PdSiSeS₂ [C2/m, No. 12] by r2SCAN+rVV10 => formation energy per atom -0.6 eV atom⁻¹
C₉H₇BrN₂O₄ [P2₁, No. 4] by r2SCAN+rVV10 => formation energy per atom -0.2 eV atom⁻¹
PtCo₂Ti₆ [Immm, No. 71] by DFT (r2SCAN) => formation energy per atom -0.4 eV atom⁻¹
MnMgKBr₆ [P3̄1c, No. 163] by r2SCAN+U+rVV10 => formation energy per atom -1.4 eV atom⁻¹
BaB₂S₄ [R3̄c, No. 167] by r2SCAN+rVV10 => formation energy per atom -1.1 eV atom⁻¹
SbOF [Pnma] by r2SCAN+rVV10 => formation energy per atom -1.9 eV atom⁻¹
CuLaAsP [I4/mmm, No. 139] by DFT (r2SCAN) => formation energy per atom -1.0 eV atom⁻¹
RuCu₂Sr₃O₉ [P3̄m1, No. 164] by DFT (r2SCAN) => formation energy per atom -1.8 eV atom⁻¹
TTB-type Nb₅CeK₂O₁₅ by r2SCAN+U => formation energy per atom -3.1 eV atom⁻¹
Zr2ON2 [P1] by DFT (r2SCAN) => formation energy per atom -2.4 eV atom⁻¹
La₆AtO₁₂ [R3̄, No. 148] by DFT (r2SCAN) => formation energy per atom -3.1 eV atom⁻¹
Cr₂O₂ClF [Pmm2, No. 25] by r2SCAN+U+rVV10 => formation energy per atom -2.3 eV atom⁻¹
Y₂O₆Se [I4₁/acd, No. 142] by DFT (r2SCAN) => formation energy per atom -2.6 eV atom⁻¹
Co4ZnGa5 [P4/mmm] by DFT (r2SCAN) => formation energy per atom -0.1 eV atom⁻¹
MgPd2In2 [P-3m1] by DFT (r2SCAN) => formation energy per atom -0.6 eV atom⁻¹
UNaCs₂OF₅ [I4mm, No. 107] by r2SCAN+U => formation energy per atom -3.3 eV atom⁻¹
VCoNiAl [F-43m] by DFT (r2SCAN) => formation energy per atom -0.4 eV atom⁻¹
Ag6Se2ClF [R3] by DFT (r2SCAN) => formation energy per atom -0.4 eV atom⁻¹
PmPr₂K₃O₆ [C2/m, No. 12] by DFT (r2SCAN) => formation energy per atom -2.8 eV atom⁻¹
IrSr₈Ba₆ [R3̄, No. 148] by DFT (r2SCAN) => formation energy per atom -0.1 eV atom⁻¹
IrLaPF [P4/nmm, No. 129] by DFT (r2SCAN) => formation energy per atom -2.3 eV atom⁻¹
PuYKCl₆ [P3̄1c, No. 163] by r2SCAN+rVV10 => formation energy per atom -2.5 eV atom⁻¹
PdCu₃K₂F₁₂ [C2, No. 5] by DFT (r2SCAN) => formation energy per atom -2.1 eV atom⁻¹
Zn₆AuCu [P1̄, No. 2] by DFT (r2SCAN) => formation energy per atom -0.1 eV atom⁻¹
AcSmRb₂Se₄ [P2/m, No. 10] by r2SCAN+rVV10 => formation energy per atom -2.0 eV atom⁻¹
CrCdCs₂S₄ [Fddd, No. 70] by r2SCAN+rVV10 => formation energy per atom -1.1 eV atom⁻¹
full-Heusler Ni2HfSn [Fm-3m] by DFT (r2SCAN) => formation energy per atom -0.5 eV atom⁻¹
Ga₄Rh₃NiCa₂ [P4̄m2, No. 115] by DFT (r2SCAN) => formation energy per atom -0.7 eV atom⁻¹
Re₃S₄Cl [P2₁/c, No. 14] by DFT (r2SCAN) => formation energy per atom -0.7 eV atom⁻¹
Ru₆La₂CaP₆ [Immm, No. 71] by DFT (r2SCAN) => formation energy per atom -1.1 eV atom⁻¹
GaZnSc₄ [C2/m, No. 12] by DFT (r2SCAN) => formation energy per atom -0.4 eV atom⁻¹
RuSmGe [Pnma, No. 62] by DFT (r2SCAN) => formation energy per atom -0.7 eV atom⁻¹